First-principles data

crystal	space group	method	result
GaIr2SbTa2	I-42d, No. 122	r2SCAN	mean Bader basin volume V_Bader of Ta 14.9 Å^3; mean Bader basin volume V_Bader of Ir 23.9 Å^3; mean Bader basin volume V_Bader of Ga 14.9 Å^3; mean Bader basin volume V_Bader of Sb 20.9 Å^3
Co3La4O12Ru	P-1, No. 2	r2SCAN+U	m* of holes at 5° from the normal to (100) 1.1 mₑ; hole mass mh at 5° off the b-axis 1.2 mₑ; mh* (∥ c) 13 mₑ
Mg5Ni	C2/m, No. 12	r2SCAN	reflectance at 450 nm 78 %; reflectance at 550 nm 77 %; reflectance at 633 nm 74 %; reflectance at 650 nm 73 %
K2(HF)4(HF2)F	P21/c	r2SCAN with spin–orbit coupling	valence-band spin splitting 0.00 meV; coefficient α of the SOC-induced valence-band spin splitting 0.00 eV Å; conduction-band spin splitting 0.00 meV; k-linear conduction-band spin-splitting coefficient 0.00 eV Å